DFT results

MoP2 (Cmc21) was studied in DFT (r2SCAN), where its centre of the filled Mo d states equals -3.13 eV.